- I-42d CuInTe2(001) on P4/nmm SrTiN2(001): r2SCAN+rVV10 work of separation 0.488 J/m², shortest distance across 2.13 Å, interface dipole 2.69 eV
- MnFeGa (space group P63/mmc): r2SCAN formation energy -0.10 eV/atom
- Al3Ca on amorphous SiO2: r2SCAN with HSE06 band edges (remark: a learned potential made the glass; doubtful) hole barrier 5.97 eV
- LaMg on amorphous HfSiO4: r2SCAN with HSE06 band edges (remark: a learned potential made the glass; doubtful) hole barrier 5.07 eV
- film of R3m MoS2(0001) on P63mc CdS(0001)A: r2SCAN+rVV10 with HSE06 band edges valence offset (film less substrate) 0.169 eV, conduction offset (film less substrate) -0.612 eV
- C2/c Y2MoO6(110) covered by P42/mnm TaO2(100): r2SCAN+rVV10 with HSE06 band edges (remark: this method failed a lab check: a barrier's change between two metals on one substrate) electron barrier 0.374 eV, hole barrier 2.96 eV
- P-3m1 CaO2H2(0001) on top of Fm-3m LiCl(100): r2SCAN+rVV10 work of separation 0.231 J/m², shortest distance across 2.36 Å, interface dipole -0.384 eV
- P4/nmm BiOCl(001) on Pm-3m SrTiO3(100): r2SCAN+rVV10 work of separation 0.570 J/m², shortest distance across 2.70 Å, interface dipole -0.814 eV
- film of Pm-3m ScF3(100) on P63/mmc WSe2(0001), fit 2: r2SCAN+rVV10 with HSE06 band edges valence offset (film less substrate) -6.86 eV, conduction offset (film less substrate) 0.514 eV
- Fm-3m Cu(110) on top of P21/m V2O5(001): r2SCAN+rVV10 shortest distance across 1.85 Å, interface dipole -2.71 eV
- R-3c InBO3(10-11) covered by P21/c MoO2(10-1): r2SCAN+rVV10 with HSE06 band edges (remark: this method failed a lab check: a barrier's change between two metals on one substrate) electron barrier 1.36 eV, hole barrier 3.40 eV
- P21/m HfS3(001) on top of R-3 CaMgC2O6(21-34): r2SCAN+rVV10 work of separation 0.261 J/m², shortest distance across 2.90 Å, interface dipole -0.263 eV